Calculated properties

Calculations on PdCr7N16 (space group P-6m2, #187) with DFT (r2SCAN) yield an elastic shear modulus of 131 GPa and a Young modulus of 310 GPa.
With r²SCAN+rVV10, we obtain for PtSbTe (space group Pbca, #61) a bulk modulus of 104 GPa.
Calculations on In2Ta3Se6 (space group P-6m2, #187) with r²SCAN+rVV10 yield a ρ of 8.35 g/cm3, a formation energy ΔE_cp relative to the most competing phases of 17 meV/atom, an atomization energy per atom of 5.01 eV atom⁻¹ and a DOS at E_F of 0.29 per eV per atom.
With r²SCAN+rVV10, we obtain for Ga3Te2S2 (space group C2/m, #12) a heat of formation of -0.37 eV atom⁻¹.
With DFT (r2SCAN), we obtain for ZrTaSi (space group Pnma, #62) an elastic shear modulus of 100 GPa and a Young modulus of 250 GPa.
Calculations on KGd(CO3)F2 (space group Fddd) with DFT (r2SCAN) yield a ρ of 4.59 g/cm3, a formation energy ΔE_cp relative to the most competing phases of -7 meV/atom and an atomization energy per atom of 5.78 eV atom⁻¹.
With DFT (r2SCAN), we obtain for the (0001) face of Ti3SnN2 (space group P63/mmc, #194) a surface energy per unit area of 1.47 J/m².
Calculations on the (20-21) surface of ZrN (space group P63/mmc) with DFT (PBEsol) yield a surface energy per unit area of 2.27 J/m².
Calculations on the (110) face of Al32AsN31 (space group P-43m, #215) with DFT (r2SCAN) yield a surface energy per unit area of 2.17 J/m².
Calculations on Ag2MgSiTe4 (space group I-4, #82) with DFT (r2SCAN) yield a V/N of 31.2 Å3/atom.
Calculations on the (100) surface of CaPdBi (space group Pnma) with r²SCAN+rVV10 yield a WF of 2.73 eV.
Calculations on CdBe4Te5 (space group I-4m2, #119) with DFT (r2SCAN) yield a heat of formation of -0.45 eV atom⁻¹.
Calculations on CuHg2AlSe4 (space group I-4, #82) with hybrid DFT (HSE06) yield a computed E_g (direct) of 0.83 eV and a computed E_gap with SO coupling of 0.75 eV.
With a search for surface states (r²SCAN), we obtain for TlAsO3 (space group R-3, #148) a computed band gap narrowing due to unoccupied surface states of 0.00 eV, a computed energy by which filled surface states extend into the bandgap of 0.00 eV and a computed part of the energy gap E_g taken up by surface states of 0.00 eV.
Calculations on SnSeS2 (space group P21/m) with r²SCAN+rVV10 yield a ρ of 4.16 g/cm3 and an atomization energy per atom of 3.25 eV atom⁻¹.
Calculations on Zr4GaC2 (space group P63/mmc) with r²SCAN+rVV10 yield a heat of formation of -0.79 eV atom⁻¹.
With DFT (r2SCAN), we obtain for a neutral N-site vacancy (V_N) in Y4N2Te2S (space group C2/m, #12) a change in net spin moment caused by a single vacancy of 0.00 μB.
Calculations on the (0001) face of NaTlNiF6 (space group P-31c, #163) with DFT (r2SCAN) (remark: may be polar) yield a surface energy per unit area of 0.56 J/m².
With DFT (r2SCAN), we obtain for Y3Al4 (space group Immm, #71) a computed band gap of 0.00 eV.
With DFT (r2SCAN), we obtain for the (101) face of MnSi2 (manganese disilicide) (space group P4/mmm, #123) (nonmagnetic calculation) a surface energy per unit area of 1.87 J/m².
With hybrid DFT (HSE06), we obtain for HgIn2Se3 (space group C2/m) a computed band gap of 1.84 eV.
With DFT (r2SCAN), we obtain for the (010) face of Zr2Be2Pb (space group Cmmm, #65) a WF of 4.73 eV.
Calculations on CuTaO3 (space group C2/m, #12) with an optimally tuned hybrid (PBE-based) yield a tuned SR EXX fraction of 30.2 % and a quadratic spread of the Wannier function used to tune the functional of 0.87 Å².
Calculations on the (121) face of inverse perovskite Sr3GeO (space group Pnma, #62) with r²SCAN+rVV10 yield a surface energy per unit area of 0.80 J/m².
With DFT (r2SCAN), we obtain for Ba8Cu8O19 (space group P1, #1) a heat of formation of -1.76 eV atom⁻¹.
With the study of a defect in HSE06 (with r²SCAN's lattice and size correction), we obtain for interstitial F (F_i) in sinoite (disilicon dinitride oxide) a HSE06 donor ionization energy of 5.57 eV, an E_A − E_VBM of the defect (HSE06) of 1.08 eV and a deepest defect energy level above the VBM or below the CBM, whichever is closer (DFT-HSE06) of 1.08 eV.
Calculations on NbFeAl (space group Cmcm, #63) with DFT (r2SCAN) yield a mean surface energy of the equilibrium morphology of 2.36 J/m², a Wulff shape flatness of 1, a Wulff shape elongation of 1.03, an ECS sphericity of 0.97 and an E_form (5 nm NP) of -0.034 eV atom⁻¹.
Calculations on KSrBi2O6 (space group I-42m) with DFT (r2SCAN) yield a heat of formation of -1.64 eV atom⁻¹.
With DFT (r2SCAN), we obtain for Mn3Ni (space group Pmm2) (remark: the magnetic order is undecided) a largest local moment of 3.63 μB, a magnetization of 0.00 T, a magnitude of the spin polarisation P at the Fermi energy of 0.00 % and an energy by which FM order is favored over the best competing order of -185 meV per magnetic atom.
With r²SCAN+rVV10, we obtain for Sr2Pt2In (space group C2/c, #15) a magnetic moment per atom of 0.00 μ_B/atom.
With DFT (r2SCAN), we obtain for WGe (space group P213, #198) a ρ of 13.87 g/cm3, a formation energy ΔE_cp relative to the most competing phases of 166 meV/atom, an atomization energy per atom of 5.76 eV atom⁻¹ and a DOS at E_F of 0.56 per eV per atom.
Calculations on the (121) surface of Ti4Mo2Si5 (space group Ibam) with DFT (r2SCAN) yield a surface energy per unit area of 2.19 J/m².